Q: What does r2SCAN give for tetragonal NbTaSe8 (space group P422, #89)?
A: The cell parameter a is 5.961 angstrom and the unit cell dimension c is 6.447 angstrom.

Task: estimate the r2SCAN result for stannite Cu2CdSnS4 (space group I-42m).
Answer: cell parameter a 5.583 angstrom and unit cell dimension c 10.88 angstrom
Experimentally, it has a = 5.586, c = 10.83 Å (298 K).

Q: What does r2SCAN give for Co_Cu in orthorhombic CuBa2O3 (space group Immm, #71) (1 in every 5 substituted)?
A: The cell parameter a is 3.781 angstrom, the unit-cell parameter b is 4.222 angstrom, the unit cell dimension c is 12.94 angstrom, the average bond length at the dopant site (4 nearest neighbors) is 1.846 angstrom and the relative change in volume per atom is 1.159 %.

Q: What does HSE06 give for Al7P4As3 (space group Cm)?
A: The cell parameter a is 17.14 angstrom, the unit-cell parameter b is 3.934 angstrom and the unit cell dimension c is 9.633 angstrom.